ordered HfSi0.5Ge0.5 in Pmn21; DFT (LDA); electronic density of states near the Fermi level (within about 0.4 eV): 0.279 states/eV per atom
TiIrAl3 in P3m1; DFT-PBEsol; electronic density of states near the Fermi level (within about 0.2 eV): 0.567 states/eV per atom; G_H: 64.98 GPa; isotropic Young's modulus in the Voigt–Reuss–Hill (VRH) scheme: 168.3 GPa; C11: 235.9 GPa; C12: 116.4 GPa; C13: 66.62 GPa
V2WMo in Fm-3m, at 1.5 GPa; DFT-PBEsol; electronic density of states near the Fermi level (within about 0.2 eV): 0.707 states/eV per atom; mean Fermi speed: 6.351 10⁵ m/s
In2NAs in P3m1, biaxial ε_∥ = -1.5%, (10-10) plane; DFT (r2SCAN); c-axis length: 6.464 Å; density: 6.246 g/cm3; mean nearest-neighbour (NN) spacing: 2.282 Å; shortest bond length from In to its first coordination sphere: 2.156 Å; maximum first-shell bond length around indium: 2.333 Å; (10-10) out-of-plane strain: 1.580 %
ordered FrCs0.5Rb0.5PtH2 in Amm2; hybrid DFT (HSE06); E_f: -0.3 eV per atom
Al3NP2 in Imm2; SevenNet-0+D3(BJ) (machine-learned potential); E_f: -0.7 eV per atom
BaZnGe in P63/mmc, biaxial ε_∥ = +2.4%, (0001) plane; DFT (LDA); computed energy gap: 0.0 eV
Zr4PdAu in I422; r²SCAN+SOC; volume: 21 A^3/atom